Computed values

Q: What does r2SCAN ΔSCF give for the nearest metal to an H on metal at an O vacancy holding two H (charge +2) in amorphous InGaZnO_x (In/Ga/Zn molar ratio 1/2/1) (remark: not checked against measurements; a learned potential made the glass; without the cell's charged background, about 0.2 eV higher per unit of positive charge; some sites include a lasting rearrangement of the glass)?
A: The Ga 2p core-level shift (CLS) averaged over 4 Ga sites and referenced to the mean Ga binding energy in the defect-free film is 0.04 eV, the ΔEB(Ga 2p) relative to the Ga average in the defect-free film (minimum of 4 Ga sites) is -0.20 eV and the Ga 2p chemical shift with respect to the average Ga 2p binding energy in the defect-free film, highest of 4 sites where that atom is gallium is 0.18 eV.

Task: estimate the DD-r2SCAN result for Al on C's site next to Al on C's site in C [Fd-3m] (in its lowest form at each charge).
Answer: lowest eigenvalue of the elastic dipole tensor in charge state +1, with the Fermi level at the VBM (positive for lattice expansion) 22.4 eV, P2 (principal elastic dipole components ordered P1 ≤ P2 ≤ P3, positive = expansive), q = +1, EF = E_VBM 54.6 eV and maximum principal elastic dipole, charge +1, EF − E_VBM = 0 (positive for expansion) 63.6 eV

Task: estimate the rev-vdW-DF2 result for the band of the antisymmetric N-H stretch of NH2 bonded to two Hf (3 modes per cell) at the reacting site before the step N-H* + HfCl4 → N-HfCl3* + HCl on aminated monoclinic HfO2(001), with 3.8 bridging NH2 and 3.8 bridging OH per nm² (1.1 nm² cell).
Answer: mean bond distance of the stretching bonds 1.023 Å

Q: What does RPBE on r2SCAN geometries give for Fe on Ti's site in Ti2AlN [P63/mmc] (remark: not checked against measurements)?
A: The Fe impurity formation energy, referenced to bulk Fe and bulk Ti is 2.27 eV.

Q: What does PBE0-D3(BJ)/SMD//B3LYP-D4 with no outer waters give for the formation of [Au(CH2N5)2]⁻ from [Au(CH2N5)(H2O)] and CH2N5⁻ in aqueous solution with release of H2O (ligand, in any protonation state: 5-aminotetrazolate) (remark: the same calculation in ωB97M-V/SMD missed its lab check; the method's mean absolute error on like measurements is 10.0 log units)?
A: The log K for binding at 25 °C is 13.9.

Q: What does DFT-PBEsol give for Ru [P63/mmc] ((11-22)[-1-123] shear loading, all other σij = 0)?
A: The Cauchy shear stress at 1.4% shear strain is 3.20 GPa, the Cauchy shear stress at 3.5% shear strain is 7.98 GPa and the Cauchy shear stress at 7% shear strain is 15.6 GPa.

Task: estimate the DD-PBE0 on HSE06 geometries result for the (In_Ga–V_Ga) defect complex in monoclinic Ga2O3 (charge -2, spin 1/2, on the Ga site with 4 O at a mean 1.84 Å and the Ga site with 6 O at a mean 2.00 Å, about Cs symmetry, nucleus: O with 4 Ga at 1.87 to 2.10 Å, 2.72 Å from the atom with the most spin, mean of 2 alike).
Answer: ¹⁷O A_iso -4.42 MHz, ¹⁷O anisotropic hfi parameter (A∥ − a)/2 -4.89 MHz, nuclear quadrupole coupling constant of ¹⁷O -2.33 MHz and Voronoi spin population of the atom 0.025 electrons

Task: estimate the G0W0@ωB97X-D3(BJ)//ωB97X-D3(BJ) result for gaseous AsH2(SiH3) (name: (silyl)arsine) (remark: not checked against measurements).
Answer: IE of occupied level 7, numbered from the top with degenerate levels merged 20.5 eV

Q: What does r2SCAN molecular dynamics give for one impact of a neutral 25 eV Ar atom on ML WS2 (normally incident on a substrate at 0 K, aimed 0.1 Å off the center of the widest hollow among the outermost atoms, along a line 1.73 and 1.87 Å from two top-layer sulfur atoms, depths from the outermost substrate atom, negative on the vacuum side) (remark: one trajectory, not a mean)?
A: The kinetic energy of the target slab 308.9 fs into the simulation is 7.14 eV.

Q: What does HISS give for V_O near the Si2N2O/Si(001) interface (within a-Si2N2O, 4.0 Å beyond interface 1, first shell of 2 Si) (remark: one site in one model; the same calculation in HSE06 missed its lab check)?
A: The U_eff (q = +1) is -1.45 eV.

Q: What does HSE06-D3(BJ) on r2SCAN+rVV10 geometries give for a ZrSSe monolayer on a GaSe monolayer in AbbA BcA stacking, with ZrSSe ordered S-Zr-Se from the bottom (stacking listed bottom to top, anions in uppercase, layers strained to a common in-plane lattice constant) (remark: not checked against measurements)?
A: The potential step (top vacuum minus bottom vacuum) is -69.7 mV.

Task: estimate the LAK on r2SCAN geometries result for an O atom (bonded to 2 Ga and 1 Zn; 3.97 Å from the defect) at interstitial H (charge -1; as H on metal; nearest metals Zn at 1.7 Å, Ga at 1.7 Å, Zn at 2.5 Å, Zn at 2.9 Å and Zn at 3.1 Å) in amorphous InGaZnO_x (In/Ga/Zn molar ratio 1/3/6) (remark: such values missed their lab check; a learned potential made the glass; usually not the lowest form at this charge).
Answer: nuclear quadrupole coupling constant C_Q of ¹⁷O 3.97 MHz

Q: What does LC-ωPBE-D3(BJ)/SMD//B3LYP-D4 give for hydrolytic Si-O bond scission of Si(OH)3-OPO(OH)2 (PSG cluster) in water, assisted by H3PO4 (associative attack at 1 molar etchant, with 3 more water molecules included explicitly) (remark: this method missed its lab check)?
A: The Gibbs free energy of the reactant complex relative to the separated reactants at 25 °C is -17.8 kJ/mol and the ΔGPC relative to isolated reactants (T = 25 °C) is -8.1 kJ/mol.

Task: estimate the LDA on r2SCAN+rVV10 geometries result for an antipolar Pbca Hf0.5Zr0.5O2 (001) slab in vacuum (6 cation layers) (hkl for a, b, c = 10.0, 5.2, 5.1 Å, Hf and Zr on alternating planes, no adsorbates, 1 Sr_Hf and 1 V_O in each 53 Å² surface cell, dopants in the first subsurface cation layer) (remark: not checked against measurements; includes a lasting rearrangement of the host).
Answer: energy to dissolve NaCl-structure SrO in the host and precipitate monoclinic HfO2 -0.285 eV per Sr and E_vac offset change vs. undoped film (dopant-side face − far face) 1.87 eV

Q: What does HSE06 ΔSCF give for an O atom (bonded to 1 Al at 1.78 Å, 1 Ga at 1.88 Å and 1 In at 2.23 Å; 2.0 Å from the defect's centre; 0.5 Å into the amorphous InGa3Zn2O8 from the interface) at an O vacancy (charge 0; 0.2 Å into the amorphous InGa3Zn2O8 from the interface) in a stack of Al2O3 on InGa3Zn2O8 (both amorphous) (remark: atoms' shifts narrowly missed their lab check; one small model of the interface)?
A: The O 1s core-level shift with respect to the mean binding energy in the interior of a-InGa3Zn2O8 without the defect is -0.19 eV.

Q: What does r2SCAN ΔSCF give for Mg on In's site next to interstitial H in zinc-blende InP [F-43m] (charge 0, atom: P with 1 Mg at 2.45 Å and 3 In at 2.54 to 2.55 Å, 2.4 Å from the defect) (remark: such values missed their lab check, which had only other elements; one k-point can split like atoms by about 0.3 eV)?
A: The P 2p binding energy shift with respect to the pristine bulk is -0.29 eV, the initial-state term of ΔEB(P 2p) (defective minus perfect crystal) is -0.40 eV and the final-state contribution to the P 2p core-level shift relative to the perfect crystal is 0.11 eV.

Q: What does hybrid DFT (HSE06) give for P on In's site near the interface of Al2O3 on In-terminated InP(001) (0.4 Å into the InP from interface 1, the upper cation-terminated (001) face of InP against Al2O3, at a site bonded to 3 O + 2 P) (remark: one site in one model; one charge is only metastable; includes a wider rearrangement of the stack; this method missed its lab check; includes rebonding)?
A: The ΔQ (+2/+1) is 21.1 amu^½ Å.

Task: estimate the PBEsol on HSE06 geometries result for an O vacancy (charge 0; 0.7 Å into the amorphous In3GaZn2O8 from the interface; nearest its centre are In at 1.6 Å, In at 2.2 Å and In at 2.4 Å) in a stack of HfO2 on In3GaZn2O8 (both amorphous) (remark: atoms' shifts narrowly missed their lab check; one small model of the interface).
Answer: initial-state In 3d BE with the defect minus that without it, for one atom 1.6 Å from the defect center -0.12 eV, initial-state In 3d BE with the defect minus that without it, for one atom 2.2 Å from the defect center 0.27 eV, initial-state In 3d BE with the defect minus that without it, for one atom 2.4 Å from the defect center 0.31 eV, initial-state O 1s BE with the defect minus that without it, for one atom 2.4 Å from the defect center 0.25 eV, initial-state Hf 4f BE with the defect minus that without it, for one atom 2.4 Å from the defect center 0.04 eV and initial-state O 1s BE with the defect minus that without it, for one atom 2.5 Å from the defect center 0.29 eV

Task: estimate the PW6B95-D3(BJ)//ωB97X-D3(BJ) result for the gas-phase abstraction reaction of RuCl2(CO)3 with CH3 to give RuCl(CO)3 and CH3Cl (remark: the same calculation in ωB97M-V missed its lab check on transition metals' reaction enthalpies).
Answer: H(products) − H(reactants) at 298 K -65.9 kJ/mol

Q: What does r2SCAN+rVV10 on rescaled r2SCAN geometries give for interstitial B in WC [P-6m2] (most stable site, B next to 3 C, B taken from α-rhombohedral B) (remark: not checked against measurements)?
A: The solution energy without ZPE correction is 0.80 eV.

Q: What does harmonic transition-state theory on optB88-vdW//rev-vdW-DF2 give for SiI4* → SiI3* + I* on the Ni/Si-terminated NiSi(010) surface (lattice parameters b < a < c) (remark: the same calculation in rev-vdW-DF2 missed its lab check on barriers; an adsorbate has partly split; it probably has a faster way to split; an earlier saddle may be higher; a reactant or product has no intact minimum)?
A: The 300 °C reverse rate constant per site at unit coverages, log10(k/s⁻¹) is 10.3.

Q: What does DFT (r2SCAN) give for a Zn atom (bonded to 4 O; 2.59 Å from the defect) at interstitial H (charge -1; as H on metal; nearest metals Ga at 1.7 Å, Zn at 1.9 Å, Zn at 2.6 Å, Ga at 3.1 Å and Ga at 3.3 Å) in amorphous In-Ga-Zn oxide (In:Ga:Zn = 1:4:1) (remark: such values missed their lab check; a learned potential made the glass; usually not the lowest form at this charge)?
A: The C_Q(⁶⁷Zn) is 20.1 MHz and the asymmetry parameter η of the electric field gradient tensor is 0.49.

Task: estimate the harmonic transition-state theory on optB88-vdW//rev-vdW-DF2 result for the reaction Al(Cp)* → Al* + (Cp)* on Al-terminated D023-ZrAl3(110) (remark: the same calculation in rev-vdW-DF2 missed its lab check on barriers).
Answer: 200 °C forward rate constant, log10(k/s⁻¹) 6.6, 300 °C forward rate constant, log10(k/s⁻¹) 7.6, 400 °C forward rate constant, log10(k/s⁻¹) 8.4, 300 °C reverse rate constant per site at unit coverages, log10(k/s⁻¹) 6.8 and log10 of the reaction probability per gas-surface collision at 300 °C 0.0

Q: What does transition-state theory on r2SCAN+rVV10 give for a single Pd adatom at a type-A step edge (square microfacet) of Cu(111) (remark: this method missed its lab check on barriers)?
A: The jump rate per path over the step edge to the lower terrace at 25 °C is 0.017 s⁻¹, the jump rate per path over the step edge to the lower terrace at 100 °C is 11 s⁻¹, the jump rate per path over the step edge to the lower terrace at 250 °C is 18000 s⁻¹ and the jump rate per path over the step edge to the lower terrace at 400 °C is 1.1e+06 s⁻¹.